## B2 RuTi [Pm-3m, No. 221]
LAK results
calculated bandgap energy: 0.0 eV
lab value: band gap = 0 eV (B2, a metal, no gap)